First-principles data

| crystal | theory | remark | mass per unit volume [g/cm^3] | average bond length [Å] | formation energy per atom (E_form) [eV per atom] |
|---|---|---|---|---|---|
| Co39Fe23B20Ta18 metallic glass | r2SCAN meta-GGA | a learned potential made the glass | 10.48 | 2.515 | -0.0464 |